DFT results

the second transition state in the aqueous cleavage of the Si-O bond of SiF3-OSi(OH)3 (a cluster model of SiO2) by H2F3⁻, 3 further explicit waters, etchant at 1 mol/L, associative path; at this point: Si-F forms and H transfer by ωB97M-V/SMD//B3LYP-D4 → Wiberg bond order (WBO) of the silicon–oxygen bond to the leaving group 0.60, q$_{IAO}$(central Si) 2.02 e, charge of the departing O atom in the intrinsic atomic orbital basis -1.01 e, Si-F WBO (bond being formed) 0.10